compound	space group	case	measured	functional	remark	result
Zn2GaIn3O8	R-3m	-	-	HSEsol	-	calculated smallest direct gap 3.015 eV
TaNbMo2C2	P3m1	P3m1 order with 10% unlike pairs	-	AM05	-	density of states within about 0.4 eV of the Fermi level 0.410 states/eV per atom
MgAuGa	P-62m	+1% biaxial strain in the (11-20) plane	-	MS2	-	density of states within about 0.2 eV of the Fermi level 0.298 states/eV per atom
TiTaO4	Cmmm	-	-	PBE	-	net magnetic moment 0.12 μB/atom
ZrPbS4	P3m1	-	-	rev-vdW-DF2	-	density 5.017 g/cm³; mean distance to the nearest neighbour 2.634 Å; lattice constant a 3.744 Å; lattice constant c 23.27 Å; mean distance from the Pb site to its 6 nearest neighbours 2.686 Å
CuAl3	Cmmm	-	-	PBEsol	-	volume 14.8 Å³/atom
rutile TiO2	-	+2% uniaxial strain along [001]	unstrained TiO2 (rutile, P42/mnm): band gap 3.0 eV	PBEsol	-	calculated band gap 1.79 eV
HfSnO4	Pmma	-1.5% biaxial strain in the (100) plane	-	PBEsol	-	mean electron effective mass 0.80 m_e
SbInSe2Te	-	2D sheet, +0.5% biaxial strain in its plane	-	PBE+D3	doubtful	electron affinity 4.98 eV
SnSrTi2O6	Amm2	-	-	PBEsol	-	mean electron effective mass 0.79 m_e
Ga6NP3Sb2	P3m1	-	-	MACE-MPA-0 (machine-learned potential)	-	elastic constant C44 25.96 GPa; Poisson's ratio (Hill average) 0.358; Vickers hardness (empirical estimate) 2.974 GPa; longitudinal speed of sound in a polycrystal 4.281 km/s; transverse speed of sound in a polycrystal 2.013 km/s; elastic Debye temperature 241.2 K
CsKSnCl6	P42/mmc	-	-	LDA	doubtful: it includes the strain energy of another functional's geometry	formation energy -1.82 eV/atom
Hf3SiO8	P2/m	at 12 GPa	-	HSE06@PBE	-	calculated smallest direct gap 5.075 eV
VOTe	Cmmm	on the lattice of TaOTe	-	PBE	doubtful	largest spin moment on one atom 1.607 μB
Sn3N4	I-43d	-	Sn3N4 (γ, spinel, Fd-3m): Vickers hardness 11 GPa	MACE-MPA-0 (machine-learned potential)	-	Vickers hardness (empirical estimate) 5.987 GPa
HfZrTi2Mo2N6	Pm	-1% biaxial strain in the (001) plane	-	PBE	-	volume 10.5 Å³/atom
Cd2BiBr	P-6m2	on the lattice of Mn2BiBr	-	PBE	-	mean distance to the nearest neighbour 2.912 Å; mean distance from the Cd site to its 7 nearest neighbours 2.964 Å
LaCeBr6	P-6	-	-	PBE	-	volume 32.0 Å³/atom
Pb2ZrTiO6	P4/mmm	at 5 GPa	-	PBE0	-	calculated band gap 4.07 eV
LiPd2Mg	Fm-3m	-	-	PBE	-	density of states within about 0.2 eV of the Fermi level 0.188 states/eV per atom; mean Fermi velocity 10.70 10⁵ m/s; shear modulus (Hill average) 34.68 GPa; Young's modulus (Hill average) 91.58 GPa; elastic constant C11 112.0 GPa; elastic constant C12 71.39 GPa
ζ-Nb2O5	-	-	Nb2O5 (phase not stated): formation enthalpy -463.2 kcal/mol (298 K)	PBE	-	formation energy -2.69 eV/atom
W3SnS5Se3	P3m1	-4.5% uniaxial strain along [11-20]	-	PBE+D3(BJ)	-	lattice constant a 3.253 Å; lattice constant c 25.43 Å; density 7.834 g/cm³; mean distance to the nearest neighbour 2.484 Å; shortest distance from W to its first shell of neighbours 2.406 Å; longest distance from W to its first shell of neighbours 2.545 Å
WSSe	-	2D sheet, -1.5% biaxial strain in its plane	-	PBE	-	calculated smallest direct gap 1.908 eV
Al2PAs	P3m1	+1.5% biaxial strain in the (0001) plane	-	GW (G0W0@PBE)	-	calculated smallest direct gap 2.842 eV